compound; case; theory; remark; Y 3d5/2 BE shift from the substrate signal [eV]
uncovered (111) face of Y2O3 in its bixbyite form; "surface Y atom (bonded to 5 O, and to 2 F of the adsorbate; 0.8 Å below the adsorbate-free surface's top heavy atom) beside reacted MoF6 (split into F5Mo (on O and Y) and F (on Y)), coverage 0.52 per nm²"; HSE06 ΔSCF on r²SCAN+rVV10 geometries; "its lab check passed, but had no case like this; other products may be lower; less sure for a transition metal in a compound"; 0.47